## L12 TiZn3, without spin polarization
r2SCAN meta-GGA results
ΔH_f: -0.22 eV/atom

## Nb3WO8 (space group P1, #1)
r2SCAN meta-GGA results
ΔH_f: -2.60 eV/atom

## Ti2TaNb (space group Cmmm)
r2SCAN meta-GGA results
ΔH_f: 0.06 eV/atom

## SmZnGa3 (space group I-4m2)
r2SCAN meta-GGA results
ΔH_f: -0.52 eV/atom

## KSrCoH6 (space group F-43m, #216)
DFT (PBE) results
ΔH_f: -0.38 eV/atom

## TaBe2 (space group P63/mmc)
r2SCAN meta-GGA results
ΔH_f: -0.22 eV/atom

## Li3Hg (space group Fm-3m, #225)
r2SCAN meta-GGA results
ΔH_f: -0.28 eV/atom

## Co3AuN (space group Pm-3m, #221)
r2SCAN meta-GGA results
ΔH_f: 0.02 eV/atom

## GdHfF7 (space group P21)
r2SCAN meta-GGA results
ΔH_f: -4.21 eV/atom

## Fe4F11 (space group P1, #1)
r2SCAN+U results
ΔH_f: -2.55 eV/atom

## Gd6InSn (space group Fm-3m, #225)
r2SCAN meta-GGA results
ΔH_f: -0.47 eV/atom

## RhPS (space group P213, #198)
DFT (PBE) results
ΔH_f: -0.74 eV/atom

## BaP6Te (space group P21/m, #11)
r2SCAN meta-GGA results
ΔH_f: -0.38 eV/atom

## NaSrCu2F7 (space group C2/c, #15)
r2SCAN meta-GGA results
ΔH_f: -2.69 eV/atom

## LiSb3O4Br2 (space group Amm2)
r2SCAN meta-GGA results
ΔH_f: -1.38 eV/atom

## LaAlF6 (space group R-3m, #166)
HSE06 hybrid DFT results
ΔH_f: -3.99 eV/atom

## MnPd2F6 (space group Pbca, #61)
r2SCAN+U results
ΔH_f: -1.94 eV/atom

## Be3Al2C3 (space group P63/mmc, #194)
r2SCAN meta-GGA results
ΔH_f: -0.17 eV/atom

## rutile-type MnF2
r2SCAN+U results
ΔH_f: -2.95 eV/atom
measured: formation enthalpy = -803 kJ/mol, or -2.77 eV/atom (298 K)

## VCl5 (space group C2/m, #12)
r2SCAN+D4 results
ΔH_f: -1.25 eV/atom

## NbAl4 (space group I4/m)
r2SCAN meta-GGA results
ΔH_f: -0.26 eV/atom

## KLi2F3 (space group Cmc21, #36)
r2SCAN meta-GGA results
ΔH_f: -3.07 eV/atom

## Ag2PdBr6 (space group P-31m)
HSEsol results
ΔH_f: -0.32 eV/atom

## Fe4Br2Cl13 (space group P-1, #2)
r2SCAN+rVV10 results
ΔH_f: -0.92 eV/atom